First-principles data

compound & space group & method & remark & magnetic moment [μ_B/atom] \\
\hline
rhombohedral YInTe$_{2}$ & R-3m, #166 & r2SCANh & - & 0.0 \\
monoclinic Ag$_{2}$Ta$_{4}$O$_{11}$ & C2/c, #15 & r2SCAN & - & 0.0 \\
rhombohedral Cu$_{3}$Pd$_{12}$SnS$_{7}$ & R3m, #160 & r2SCANh & - & 0.0 \\
BaNi2Ge2 & I4/mmm & r2SCAN+rVV10 & - & 0.0 \\
SrPt5Ge2 & Immm & r2SCAN & - & 0.0 \\
monoclinic Mg$_{4}$Ni$_{3}$Ga$_{2}$O$_{10}$ & C2, #5 & HSE06 & - & 0.0 \\
monoclinic LiNi$_{7}$Mo$_{8}$O$_{32}$ & P2, #3 & r2SCAN & - & 0.0 \\
Nb2S3 & Pc & r2SCAN & - & 0.0 \\
orthorhombic CuTiRuO$_{6}$ & Cmmm, #65 & r2SCAN & - & 0.0 \\
monoclinic Sr$_{2}$Mo$_{6}$O(OH)$_{2}$S$_{5}$ & P2$_{1}$/m, #11 & PBEsol & - & 0.0 \\
CdZnSeS & I212121 & r2SCAN+rVV10 & - & 0.0 \\
orthorhombic PbO & Ibam, #72 & r2SCAN & - & 0.0 \\
tetragonal CoPt$_{2}$Cu & P4/mmm, #123 & r2SCAN & - & 0.0 \\
ilmenite-type TlSbO$_{3}$ & - & r2SCAN+rVV10 & - & 0.0 \\
tetragonal Ca$_{2}$Zn$_{2}$ThSi$_{3}$O$_{12}$ & I4$_{1}$/acd, #142 & r2SCAN & - & 0.0 \\
Ni6Sc2O9 & P-31m & r2SCAN+U & - & 0.0 \\
Fe2VO4(AsO4) & Pmmn & r2SCAN+U & - & 0.0 \\
GdMgAlO4 & P21/c & r2SCAN & the magnetic order is undecided & 0.0 \\
nickeline (NiAs) & P63/mmc & PBEsol & - & 0.0 \\
PbUO4 & Pbcm & r2SCAN & - & 0.0 \\
orthorhombic Pt$_{3}$Ag$_{2}$B & Cmcm, #63 & r2SCAN+D4 & - & 0.0 \\
monoclinic GaTi$_{3}$O$_{8}$ & C2/m, #12 & r2SCAN+U & the magnetic order is undecided & 0.1 \\
monoclinic Cr$_{3}$Sb$_{5}$O$_{16}$ & Cc, #9 & r2SCAN+U & - & 0.0 \\
orthorhombic Hf$_{3}$Os$_{2}$AuHg & Cmmm, #65 & revTPSS & - & 0.0 \\
monoclinic CsTi$_{3}$O$_{6}$ & C2/m, #12 & PBEsol & the magnetic order is undecided & 0.1 \\
Bi2GeMoO8 & P21/m & r2SCAN & - & 0.0 \\
tetragonal ordered Ba$_{0.875}$Sr$_{0.125}$TiO$_{3}$ & I4mm, #107 & r2SCAN+rVV10 & - & 0.0 \\
trigonal Ni$_{9}$Ir$_{2}$Zn & P-3m1, #164 & r2SCAN & - & 0.7 \\
KTa3O8 & Cmcm & r2SCAN+rVV10 & - & 0.0 \\
tetragonal ordered In$_{0.125}$Ga$_{0.625}$Al$_{0.25}$N & I-4m2, #119 & r2SCAN+rVV10 & - & 0.0 \\
O1-CoO2 & P-3m1 & r2SCAN & the magnetic order is undecided & 0.0 \\
LuWN3 & P21/m & r2SCAN & - & 0.0 \\